Computed values

Crystal & Symmetry & System & Functional & Result \\
\hline
trigonal GaAlN$_2$ & P3m1 & +1.6% biaxial strain in (0001), no Poisson relaxation & r2SCAN & average nearest-neighbour interatomic distance 1.927 angstrom; shortest Al–X distance (X in the first shell) 1.903 angstrom; largest Al–ligand distance in the first coordination shell 1.933 angstrom \\
monoclinic CoPt$_3$Ge$_4$ & Pm & +1.6% biaxial strain in (010), no Poisson relaxation & PBE & average nearest-neighbour interatomic distance 2.470 angstrom; shortest Pt–X distance (X in the first shell) 2.438 angstrom; largest Pt–ligand distance in the first coordination shell 3.065 angstrom \\